Calculated properties

AlPO4 (#84) | a fit to the RPA's screening (on r2SCAN's bands) | range-separation parameter: 1.30 Å⁻¹
LiP (#14) | a fit to the RPA's screening (on r2SCAN's bands) | range-separation parameter: 1.19 Å⁻¹
ilmenite-type SnMgO3 (#148) | a fit to the RPA's screening (on r2SCAN's bands) | range-separation parameter: 1.44 Å⁻¹
AlYB2O6 (#15) | a fit to the RPA's screening (on r2SCAN's bands) | range-separation parameter: 1.53 Å⁻¹